Computed values

formula  space group  case  functional  remark  result
Ru(cyclo[CH2CHCHCHCHCH]) adsorbed on the Ru(10-15) surface pre-covered with O at 13.3 atoms per square nanometre  -  periodic surface cell of 1.35 square nanometres  rev-vdW-DF2  this method missed its lab check on clean surfaces; the search may have missed a lower arrangement of the layer  formation energy referenced to solid Ru and gas-phase CH4 and H2 5.89 eV
[Fe(H2O)6]³⁺(aq) + C4H13N3(aq) ⇌ [Fe(C4H14N3)(OH)(H2O)3]³⁺(aq) + 2 H2O  -  ligand, in any protonation state: diethylenetriamine  ωB97M-V/SMD//B3LYP-D4 with 12 explicit outer waters  this method missed its lab check; the method's mean absolute error on like measurements is 2.5 log units  log₁₀ K_bind (25 °C) 15.4; standard Gibbs energy of reaction (ΔrG°) at 25 °C -88.1 kJ/mol
iridium monosilicide  Pnma  Pt in an interstitial position  PBEsol on r2SCAN geometries  not checked against measurements; it pushes an atom of Ir off its site  E_sol(Pt) vs. bulk Pt 1.84 eV
bare Co(0001)  -  surface Co atom (bonded to 9 Co, and to C and Al of the adsorbate; 0.1 Å above the adsorbate-free surface's top heavy atom) beside intact adsorbed AlMe2Cl, coverage 1.19 per nm²  r2SCAN ΔSCF on r2SCAN+rVV10 geometries  its lab check passed, but had no case like this; partly dissociated, with a bond stretched by over 18%; at best metastable, as a reacted form is lower; about the mean of a spin-split line  ΔBE(Co 2p3/2) vs. the substrate peak -0.02 eV; initial-state Co 2p3/2 chemical shift referenced to the substrate signal -0.16 eV; final-state (screening) contribution to the Co 2p3/2 binding energy shift from the substrate line 0.14 eV
reaction Mo(N(CH3)2)4* → Mo(N(CH3)2)3* + N(CH3)2* on Si-terminated tetragonal MoSi2(112) precovered with 1.2 N(CH3)2 per nm²  -  periodic surface cell of 1.65 square nanometres  RPBE//rev-vdW-DF2  this method puts whole depositions too far uphill  energy change of the surface reaction, each species adsorbed on its own -2.73 eV
titanium nitride  Fm-3m  ordered alloy with B substituting for 1 of 8 N atoms, neutral Ti8N7B cell of symmetry Fm-3m  GGA-PBEsol  -  average lattice constant a (per host unit cell) 4.233 angstrom
a-In-Ga-O (cation ratio In:Ga = 1:5)  -  Ga atom (neighbours O at 1.81, 1.88 and 1.93 Å; nearest metal Ga at 2.79 Å; 1.62 Å from the defect) with the most spin in its sphere at an O vacancy with one H 3.0 Å away (charge 0; as H on metal; the missing O was bonded to 3 Ga; the metals nearest to the vacant site are Ga at 1.6 Å, Ga at 1.8 Å, Ga at 2.2 Å, Ga at 3.5 Å and Ga at 3.5 Å)  HSE06 on r2SCAN geometries  a learned potential made the glass; this form is never the stable one in HSE06  local s spin magnetization inside the PAW sphere 0.108 electrons; p-electron spin moment of the atom within its PAW sphere 0.108 electrons; d-projected spin population within the atomic PAW sphere 0.014 electrons
HZO  Pc  La substituting for Zr paired with Ti substituting for Hf, alloy with ordered site occupancies, energetically preferred defect structure taken separately for each charge  HSE  the pair may not be bound; the supercell may bias an open shell's anisotropy; not checked against measurements  lowest of the three principal elastic dipole components, charge -3, Fermi level pinned to the VBM (positive = lattice dilation) 13.8 eV; intermediate principal component of the defect elastic dipole in charge state -3, Fermi energy at the valence-band maximum, positive for a defect that expands the host 25.1 eV; P_max(q = -3, EF = E_VBM), largest eigenvalue of the elastic dipole tensor (positive = expansion) 32.3 eV